When a neutral O vacancy in MnScTi2O6 in R3, #146 is calculated with DFT-r2SCAN, the vacancy-induced Δμ_tot is 0.35 μB.
When a neutral Se vacancy in Sr4Cd2As2Se3 in P-3m1, #164 is calculated with r2SCAN+rVV10, the vacancy-induced Δμ_tot is 0.00 μB.